Computed values

MoTi3C2Si2 (Pmm2) by SevenNet-l3i5 (machine-learned potential) → modulus of rigidity (Hill average) 70.93 GPa, modulus of elasticity (Hill average) 183.9 GPa, ν (Hill average) 0.296, isotropic aggregate VP 6.996 km s⁻¹, transverse sound velocity vt of the polycrystalline aggregate 3.765 km s⁻¹, θD^el 528.7 K
ZrRu2Sn (Fm-3m) by PET-OMAD-S (machine-learned potential) → modulus of rigidity (Hill average) 112.4 GPa, modulus of elasticity (Hill average) 283.2 GPa, c11 348.6 GPa, c12 121.0 GPa, c44 111.4 GPa, ν (Hill average) 0.260